Computed values

We ran r2SCAN+rVV10 on CeSeCl [P2_1/c] and found that its V_zz(Se) is 1.40 ×10²¹ V/m², its electric field gradient asymmetry η at the selenium nucleus is 0.62, its V_zz(Cl) is -4.38 ×10²¹ V/m², its electric field gradient asymmetry η at the chlorine nucleus is 0.78, its unsigned quadrupole coupling constant (QCC) of Cl is 8.65 MHz and its highest nuclear quadrupole resonance frequency of chlorine is 4.74 MHz. We ran r2SCAN meta-GGA on BiMg2N [R-3m] and found that its V_zz(Mg) is 1.78 ×10²¹ V/m², its electric field gradient asymmetry η at the magnesium nucleus is 0.00, its unsigned quadrupole coupling constant (QCC) of Mg is 8.55 MHz, its highest nuclear quadrupole resonance frequency of magnesium is 2.56 MHz, its V_zz(Bi) is -113 ×10²¹ V/m² and its electric field gradient asymmetry η at the bismuth nucleus is 0.00. We ran r2SCAN meta-GGA on GaRuCo2Sc4 [R-3m] and found that its V_zz(Co) is -1.00 ×10²¹ V/m², its electric field gradient asymmetry η at the cobalt nucleus is 0.06, its unsigned quadrupole coupling constant (QCC) of Co is 10.2 MHz, its highest nuclear quadrupole resonance frequency of cobalt is 2.18 MHz, its V_zz(Ru) is 3.18 ×10²¹ V/m² and its electric field gradient asymmetry η at the ruthenium nucleus is 0.27. We ran r2SCAN+U on PuMn3Cs2F12 [C2/m] and found that its V_zz(Cs) is -1.16 ×10²¹ V/m², its electric field gradient asymmetry η at the cesium nucleus is 0.58, its unsigned quadrupole coupling constant (QCC) of Cs is 0.096 MHz and its highest nuclear quadrupole resonance frequency of cesium is 0.020 MHz. We ran r2SCAN+rVV10 on C8H12HgN2S2 [C2/c] and found that its V_zz(N) is -7.12 ×10²¹ V/m², its electric field gradient asymmetry η at the nitrogen nucleus is 0.28, its unsigned quadrupole coupling constant (QCC) of N is 3.52 MHz, its highest nuclear quadrupole resonance frequency of nitrogen is 2.88 MHz, its V_zz(S) is -20.7 ×10²¹ V/m² and its electric field gradient asymmetry η at the sulfur nucleus is 0.68. When VSi2 [Fddd] is calculated with r2SCAN meta-GGA, the V_zz(V) is -3.12 ×10²¹ V/m², the electric field gradient asymmetry η at the vanadium nucleus is 0.49, the unsigned quadrupole coupling constant (QCC) of V is 3.92 MHz, the highest nuclear quadrupole resonance frequency of vanadium is 0.819 MHz, the V_zz(Si) is -2.38 ×10²¹ V/m² and the electric field gradient asymmetry η at the silicon nucleus is 0.19. When RbZn2Se2O7H [P-1] is calculated with r2SCAN meta-GGA, the V_zz(Rb) is 2.50 ×10²¹ V/m², the electric field gradient asymmetry η at the rubidium nucleus is 0.45, the unsigned quadrupole coupling constant (QCC) of Rb is 8.08 MHz, the highest nuclear quadrupole resonance frequency of rubidium is 4.17 MHz, the V_zz(H) is 3.74 ×10²¹ V/m² and the electric field gradient asymmetry η at the hydrogen nucleus is 0.09. We ran r2SCAN meta-GGA on TiNbMnFe [P4mm] and found that its V_zz(Ti) is -0.17 ×10²¹ V/m², its electric field gradient asymmetry η at the titanium nucleus is 0.00, its unsigned quadrupole coupling constant (QCC) of Ti is 0.991 MHz, its highest nuclear quadrupole resonance frequency of titanium is 0.212 MHz, its V_zz(Nb) is 0.83 ×10²¹ V/m² and its electric field gradient asymmetry η at the niobium nucleus is 0.00. When C17H17N3Zn [C2/c] is calculated with r2SCAN+rVV10, the V_zz(Zn) is -14.6 ×10²¹ V/m², the electric field gradient asymmetry η at the zinc nucleus is 0.30, the unsigned quadrupole coupling constant (QCC) of Zn is 43.2 MHz and the highest nuclear quadrupole resonance frequency of zinc is 12.7 MHz. We ran r2SCAN meta-GGA on RbCd(NO2)3 [R3] and found that its V_zz(N) is -10.9 ×10²¹ V/m², its electric field gradient asymmetry η at the nitrogen nucleus is 0.32, its unsigned quadrupole coupling constant (QCC) of N is 5.38 MHz and its highest nuclear quadrupole resonance frequency of nitrogen is 4.46 MHz. We ran r2SCAN meta-GGA on ZrSc2P2 [P4/mbm] and found that its V_zz(Sc) is 0.73 ×10²¹ V/m², its electric field gradient asymmetry η at the scandium nucleus is 0.85, its unsigned quadrupole coupling constant (QCC) of Sc is 3.88 MHz, its highest nuclear quadrupole resonance frequency of scandium is 0.766 MHz, its V_zz(Zr) is -2.64 ×10²¹ V/m² and its electric field gradient asymmetry η at the zirconium nucleus is 0.00. When Ni6MnHf [P4/mmm] is calculated with r2SCAN meta-GGA, the V_zz(Hf) is -0.04 ×10²¹ V/m², the electric field gradient asymmetry η at the hafnium nucleus is 0.00, the unsigned quadrupole coupling constant (QCC) of Hf is 3.31 MHz, the highest nuclear quadrupole resonance frequency of hafnium is 0.710 MHz, the V_zz(Mn) is -0.20 ×10²¹ V/m² and the electric field gradient asymmetry η at the manganese nucleus is 0.00. We ran r2SCAN meta-GGA on Ga2Y4O9 [Pbcn] and found that its V_zz(Ga) is -3.29 ×10²¹ V/m², its electric field gradient asymmetry η at the gallium nucleus is 0.48, its unsigned quadrupole coupling constant (QCC) of Ga is 13.6 MHz and its highest nuclear quadrupole resonance frequency of gallium is 7.05 MHz. We ran r2SCAN meta-GGA on OsRbCs2O4 [C2] and found that its V_zz(Rb) is -1.62 ×10²¹ V/m², its electric field gradient asymmetry η at the rubidium nucleus is 0.01, its unsigned quadrupole coupling constant (QCC) of Rb is 5.23 MHz and its highest nuclear quadrupole resonance frequency of rubidium is 2.62 MHz. When Mn3Fe2CrP6O24 [P1] is calculated with r2SCAN+U, the V_zz(Cr) is -0.80 ×10²¹ V/m², the electric field gradient asymmetry η at the chromium nucleus is 0.43, the unsigned quadrupole coupling constant (QCC) of Cr is 2.91 MHz and the highest nuclear quadrupole resonance frequency of chromium is 1.50 MHz. We ran r2SCAN meta-GGA on HfCu2Tl2S4 [C2/m] and found that its V_zz(Hf) is 6.27 ×10²¹ V/m², its electric field gradient asymmetry η at the hafnium nucleus is 0.93, its unsigned quadrupole coupling constant (QCC) of Hf is 511 MHz and its highest nuclear quadrupole resonance frequency of hafnium is 99.2 MHz.